Simulation summary

With r2SCAN+D3(BJ), we obtain for AgGaP<sub>2</sub>SeS<sub>5</sub> (P1, #1) (remark: doubtful) a hole effective mass (harmonic mean over directions) of 1.078 m_0.

With MS-B86bl, we obtain for a Zn dopant on a Mg site in MgCu<sub>5</sub> (P6/mmm, #191) (1-in-6 replacement) (remark: doubtful: it includes the strain energy of another functional's geometry) an energy of substitution of 0.96 eV.

Calculations on MgAg<sub>2</sub>GeO<sub>4</sub> (I-4, #82) with PBEsol yield a lowest zone-centre optic mode frequency (negative when imaginary) of 26.99 cm-1.

Calculations on Al substituting for Cd in K2NaCdF6 (I4/m) (1 in 4) with HSE06 yield an average DOS within approximately ±0.4 eV of the Fermi level of 0.389 states/eV per atom.